First-principles data

Task: estimate the DFT (r2SCAN) result for an In atom (bonded to 5 O; 3.47 Å from the defect) at interstitial H (charge -1; as a hydroxyl; nearest metals Zn at 2.7 Å, In at 2.7 Å, Ga at 3.0 Å, Ga at 3.1 Å and In at 3.2 Å) in a-InGaZnO4 at a low density of 5.24 g/cm³ (remark: not checked against measurements; a learned potential made the glass; metals trap two of the electrons, and in HSE06 such forms are almost never as stable as charge +1; includes a lasting rearrangement of the glass; without the cell's charged background, about 0.2 eV higher per unit of positive charge; with the core hole its sign may differ).
Answer: initial-state In 1s binding-energy shift (relative to its element's mean in the defect-free film) 0.18 eV and initial-state In 1s binding-energy shift (relative to the same atom without the defect) 0.31 eV

Task: estimate the DFT (r2SCAN) result for an In atom (bonded to 5 O; to 6 O without the defect; 2.26 Å from the defect) at an O vacancy (charge +2; the missing O was bonded to 3 In; nearest metals In at 2.3 Å, In at 2.5 Å, In at 3.0 Å, In at 3.2 Å and In at 3.5 Å) in non-crystalline In–Ga–Zn oxide with [In]:[Ga]:[Zn] = 10:1:1 (remark: not checked against measurements; a learned potential made the glass; without the cell's charged background, about 0.2 eV higher per unit of positive charge; with the core hole its sign may differ).
Answer: initial-state In 1s binding-energy shift (relative to its element's mean in the defect-free film) 0.42 eV and initial-state In 1s binding-energy shift (relative to the same atom without the defect) 0.48 eV

Task: estimate the DFT (r2SCAN) result for an In atom (bonded to 7 O; 3.60 Å from the defect) at an O vacancy holding one H (charge +1; as H on metal; the missing O was bonded to 3 In; nearest metals In at 1.9 Å, In at 2.0 Å, In at 2.9 Å, In at 3.6 Å and In at 3.7 Å) in In2O3 with an amorphous structure (remark: not checked against measurements; a learned potential made the glass; without the cell's charged background, about 0.2 eV higher per unit of positive charge; with the core hole its sign may differ).
Answer: initial-state In 1s binding-energy shift (relative to its element's mean in the defect-free film) -0.01 eV and initial-state In 1s binding-energy shift (relative to the same atom without the defect) -0.01 eV

Q: What does DFT (r2SCAN) give for an In atom (bonded to 5 O; 3.82 Å from the defect) at interstitial H (charge -1; as H on metal; nearest metals Ga at 1.7 Å, In at 1.7 Å, Ga at 2.6 Å, In at 2.9 Å and In at 3.4 Å) in a-InGaO (In:Ga = 3:1) (remark: not checked against measurements; a learned potential made the glass; usually not the lowest form at this charge; includes a lasting rearrangement of the glass; without the cell's charged background, about 0.2 eV higher per unit of positive charge; with the core hole its sign may differ)?
A: The initial-state In 1s binding-energy shift (relative to its element's mean in the defect-free film) is 0.21 eV and the initial-state In 1s binding-energy shift (relative to the same atom without the defect) is 0.02 eV.

Task: estimate the DFT (r2SCAN) result for an In atom (bonded to 5 O; to 6 O without the defect; 2.38 Å from the defect) at an O vacancy holding two H (charge +2; as one H on metal and a hydroxyl; the missing O was bonded to 2 In and 2 Ga; nearest metals Ga at 1.8 Å, Ga at 2.2 Å, In at 2.4 Å, In at 2.5 Å and Zn at 3.5 Å) in non-crystalline In–Ga–Zn oxide with [In]:[Ga]:[Zn] = 4:2:3 (remark: not checked against measurements; a learned potential made the glass; without the cell's charged background, about 0.2 eV higher per unit of positive charge; with the core hole its sign may differ).
Answer: initial-state In 1s binding-energy shift (relative to its element's mean in the defect-free film) 0.43 eV and initial-state In 1s binding-energy shift (relative to the same atom without the defect) 0.58 eV

Q: What does DFT (r2SCAN) give for an In atom (bonded to 6 O; 2.68 Å from the defect) at interstitial H (charge +1; as a hydroxyl; nearest metals Zn at 2.2 Å, Zn at 2.4 Å, Zn at 2.5 Å, In at 2.6 Å and In at 2.7 Å) in a-InZnO (In:Zn = 1:1) (remark: not checked against measurements; a learned potential made the glass; includes a lasting rearrangement of the glass; without the cell's charged background, about 0.2 eV higher per unit of positive charge; with the core hole its sign may differ)?
A: The initial-state In 1s binding-energy shift (relative to its element's mean in the defect-free film) is -0.16 eV and the initial-state In 1s binding-energy shift (relative to the same atom without the defect) is -0.08 eV.